Computed values

Calculations on a neutral Va(W) center (site 3 of 3) in W3VS7Te (P3m1, No. 156) (supercell size: 36 atoms, reference: pure elements) with PET-OMat-S (machine-learned potential) (remark: doubtful: it includes the strain energy of another functional's geometry) yield a formation energy of 5.7 eV.